SnHfO4 [P-42_1m]; HSEsol; computed energy gap 4.26 eV
LiInHf2O6 [Pmm2], at 3 GPa; HSE06@PBE; computed energy gap 3.75 eV
SrCaSn2O6 [P4/mmm], same cell size and shape as SrCaTi2O6; DFT (LDA); computed energy gap 2.53 eV
YB3O6 [Ibam], -2.4% biaxial strain in the (100) plane; HSE06@PBE; computed energy gap 7.13 eV
TiTaRu4 [F-43m]; rSCAN; computed energy gap 0.00 eV
ScCo4Si [P-6m2]; PBE+D2; computed energy gap 0.00 eV
As2Se3, two-dimensional (2D) nanosheet, same cell size and shape as Sb2Se3; RPBE; computed energy gap 0.36 eV
GaAlNSb [P3m1], on the lattice of InAlNSb; DFT-PBEsol; computed energy gap 0.00 eV